DFT results

Sc2IrPd3Si4 (P-4m2, No. 115)
functional: r²SCAN+SOC
DOS within ~0.4 eV of EF: 0.395 states/eV per atom

Hf2Zr2NbS10 (P-3m1), neutral S-on-Zr antisite, 45-atom cell
functional: HSEsol
DOS within ~0.4 eV of EF: 0.166 states/eV per atom